HSE06 predicts that the (100) facet of strontium vanadium oxide (SrV3O8) (C2/m, no. 12) (t_film = 4.3 Å) (remark: doubtful: differences from other cells or methods may come from unequal k-meshes, smearings or other settings) has a maximum spin magnetic moment on a single atom of 0.734 μB.